Crystal  Symmetry  Method  Remark  Formation energy per atom [eV atom⁻¹]
MgNi2O3  C2/m  HSE06  doubtful: two programs disagree under PBEsol  -1.96